crystal; space group; case; method; remark; result
double perovskite Ca3TeO6; -; self-trapped electron; r2SCAN; -; "self-trapping energy EST 1.00 eV; energy level below the conduction band minimum 2.60 eV; distortion energy E_dist 1.60 eV; hopping barrier 0.58 eV"
SrCuScS3; Cmcm; self-trapped hole; r2SCAN; no self-trapped carrier was found; self-trapping energy EST 0.00 eV
MgAl2TiO6; R3; self-trapped hole; r2SCAN; -; "self-trapping energy EST 0.71 eV; energy level above the valence band maximum 1.96 eV; distortion energy E_dist 1.25 eV; hopping barrier 0.20 eV"
RbLiMoO4; Cc; self-trapped hole; r2SCAN; -; "self-trapping energy EST 0.73 eV; energy level above the valence band maximum 1.71 eV; distortion energy E_dist 0.98 eV"
CdZn4Se5; I-4m2; self-trapped hole; r2SCAN; no self-trapped carrier was found; self-trapping energy EST 0.00 eV
BaZnGaF7; P21/c; self-trapped hole; r2SCAN; -; "self-trapping energy EST 1.51 eV; energy level above the valence band maximum 3.26 eV; distortion energy E_dist 1.75 eV; hopping barrier 0.59 eV"
Mg3(BO3)2; Pnnm; self-trapped hole; r2SCAN; -; "self-trapping energy EST 0.85 eV; energy level above the valence band maximum 2.35 eV; distortion energy E_dist 1.50 eV"
Rb2SbB3O8; P21/c; self-trapped hole; r2SCAN; -; "self-trapping energy EST 1.07 eV; energy level above the valence band maximum 2.38 eV; distortion energy E_dist 1.31 eV; hopping barrier 0.47 eV"